Calculated properties

Compound  Symmetry  System  Method  Result
Bi₄SnTe₇  P3̄m1  at 300 K  r2SCAN+rVV10  median heat-carrier speed in the most thermally conductive direction 0.96 km s⁻¹; median relaxation time of heat-carrying phonons along the highest-κ direction 15 ps
Ca2SnI6  P-31m  at 300 K  r2SCAN+rVV10  median v_g of heat-carrying phonons along the direction of lowest κ 0.75 km s⁻¹; median heat-carrier lifetime in the least thermally conductive direction 15 ps
tin sesquiselenide (Sn₂Se₃)  Cc  at 300 K  r2SCAN+rVV10  median v_g of heat-carrying phonons along the direction of lowest κ 0.91 km s⁻¹; median heat-carrier lifetime in the least thermally conductive direction 7.6 ps
Ge2S3  Pnma  at 300 K  r2SCAN+rVV10  median heat-carrier speed in the most thermally conductive direction 2.2 km s⁻¹; median relaxation time of heat-carrying phonons along the highest-κ direction 5.3 ps
ordered MoTe₁.₅Se₀.₅  P6̄m2  at 300 K  r2SCAN+rVV10  median heat-carrier speed in the most thermally conductive direction 2.0 km s⁻¹; median relaxation time of heat-carrying phonons along the highest-κ direction 38 ps
Ag₂BiInS₄  Pmn2₁  at 300 K  r2SCAN+rVV10  median heat-carrier speed in the most thermally conductive direction 1.0 km s⁻¹; median relaxation time of heat-carrying phonons along the highest-κ direction 2.6 ps
Sr₂BiGaSe₅  Cmc2₁  at 300 K  r2SCAN+rVV10  median v_g of heat-carrying phonons along the direction of lowest κ 1.3 km s⁻¹; median heat-carrier lifetime in the least thermally conductive direction 18 ps
CuAlP₂S₆  R3  at 600 K  r2SCAN+rVV10  median v_g of heat-carrying phonons along the direction of lowest κ 1.8 km s⁻¹; median heat-carrier lifetime in the least thermally conductive direction 8.9 ps